formula  space group  case  functional  remark  result
BaAlSnH  P3m1  neutral Sn vacancy, 36-atom cell  LDA  doubtful  cell spin magnetic moment 0.496 Bohr magnetons; maximum atom-resolved spin moment 0.018 Bohr magnetons
orthorhombic intermetallic VPd₄Cu₃  Pmma  -  r²SCAN  -  a 8.665 Å; b-axis lattice constant 5.563 Å; c-axis lattice parameter 4.447 Å
Al₅P₃As₂  -  film with its surfaces parallel to the (010) planes, parent-cubic {110} orientation, with a thickness of about 8 Å  HSE06  -  computed minimum direct band gap 2.147 eV
MgCo6GaC2  Fm-3m  neutral Mg vacancy, 40-atom cell  r²SCAN  -  mean radial shift ⟨Δr⟩ of the defect's first neighbours (negative if inward) -0.025 Å; largest atomic shift in the host crystal 0.025 Å